Task: estimate the PBEsol result for Cs₂ZnO₂ (I4/mmm).
Answer: lowest Γ-point phonon frequency excluding acoustic modes (imaginary reported as negative) 48.49 cm-1, ⟨ε_∞⟩ 3.214, lattice thermal conductivity (κ_xx + κ_yy + κ_zz)/3 at 300 K 0.982 W m⁻¹ K⁻¹, κ_L (⊥ c, 300 K) 0.912 W m⁻¹ K⁻¹, c-axis lattice thermal conductivity at 300 K 1.123 W m⁻¹ K⁻¹ and average lattice thermal conductivity of the isotopically pure crystal at 300 K 0.983 W m⁻¹ K⁻¹

Q: What does PBEsol give for Rb₄SeTe (R3̄m) (-1.2% biaxial strain parallel to (112̄0))?
A: The lowest Γ-point phonon frequency excluding acoustic modes (imaginary reported as negative) is 34.85 cm-1, the ⟨ε_∞⟩ is 3.487 and the n_avg (long-wavelength limit, mean over directions) is 1.867.

Task: estimate the HSE06 result for Pt₂AuCu (P4/mmm).
Answer: lowest Γ-point phonon frequency excluding acoustic modes (imaginary reported as negative) 98.18 cm-1

Q: What does PBEsol give for RaAl₂H₆ (R3m)?
A: The lowest Γ-point phonon frequency excluding acoustic modes (imaginary reported as negative) is -340.9 cm-1, the ⟨ε_∞⟩ is 4.512, the n_avg (long-wavelength limit, mean over directions) is 2.124 and the birefringence (n_e − n_o) is -0.021.

Task: estimate the r2SCAN result for MgZn₃SeTe₂S (Pm).
Answer: lowest Γ-point phonon frequency excluding acoustic modes (imaginary reported as negative) 43.59 cm-1

Q: What does r2SCAN give for CGe₃Si₆ (Imm2)?
A: The lowest Γ-point phonon frequency excluding acoustic modes (imaginary reported as negative) is 85.34 cm-1.

Task: estimate the r2SCAN+D3(BJ) result for W₃MoS₄Te₄ (P3m1) (-3% equibiaxial strain in (0001), other strain components zero).
Answer: lowest Γ-point phonon frequency excluding acoustic modes (imaginary reported as negative) 17.82 cm-1

Q: What does BEEF-vdW give for Mg2ScSn (P4/mmm) (at 4 GPa)?
A: The lowest Γ-point phonon frequency excluding acoustic modes (imaginary reported as negative) is 152.4 cm-1.

Q: What does rVV10 give for C₃BrN (P2₁/m) (at 3 gigapascals)?
A: The lowest Γ-point phonon frequency excluding acoustic modes (imaginary reported as negative) is 57.41 cm-1.

Task: estimate the rVV10 result for Sc₂O₂Se (P3̄m1) ([0001] axis strained by -3%, remaining dimensions unchanged).
Answer: lowest Γ-point phonon frequency excluding acoustic modes (imaginary reported as negative) 158.1 cm-1

Task: estimate the Stillinger-Weber (force field) result for Zn5S2Te3 (I-4m2).
Answer: lowest Γ-point phonon frequency excluding acoustic modes (imaginary reported as negative) 41.74 cm-1

Q: What does r2SCAN give for AgAlO₂ (P3m1)?
A: The lowest Γ-point phonon frequency excluding acoustic modes (imaginary reported as negative) is -41.19 cm-1, the ⟨ε_∞⟩ is 5.018, the n_avg (long-wavelength limit, mean over directions) is 2.240 and the birefringence (n_e − n_o) is 0.127.

Q: What does r2SCAN give for Ga₃InNAs₃ (Amm2)?
A: The lowest Γ-point phonon frequency excluding acoustic modes (imaginary reported as negative) is 22.75 cm-1.

Task: estimate the SevenNet-0 (machine-learned potential) result for RbScC2O6 (R-3).
Answer: lowest Γ-point phonon frequency excluding acoustic modes (imaginary reported as negative) 69.20 cm-1

Q: What does rVV10 give for HfZrSe₂Te₂ (C2/m) (-1.6% biaxial strain parallel to (100))?
A: The lowest Γ-point phonon frequency excluding acoustic modes (imaginary reported as negative) is 56.74 cm-1.

Q: What does PBEsol give for Ni4Ag (R-3m)?
A: The lowest Γ-point phonon frequency excluding acoustic modes (imaginary reported as negative) is 66.17 cm-1.